Calculated properties

crystal & space group & case & method & remark & ordinary weak-field Hall coefficient at 295 K (negative if electron-like) (field along a) [×10⁻¹⁰ m³/C] & ordinary weak-field Hall coefficient at 295 K (negative if electron-like) (field along b) [×10⁻¹⁰ m³/C] & ordinary weak-field Hall coefficient at 295 K (negative if electron-like) (field along c) [×10⁻¹⁰ m³/C] & ordinary weak-field Hall coefficient at 295 K (negative if electron-like) (averaged over directions) [×10⁻¹⁰ m³/C] \\
\hline
orthorhombic PbMg$_2$ & Pnma, #62 & r2SCAN structure, axes b < a < c & LAK + Boltzmann transport with a constant mean free path & the same calculation in r2SCAN missed its lab check; a component's sign depends on the scattering that is assumed & -0.005 & -11.1 & -1.00 & -4.04 \\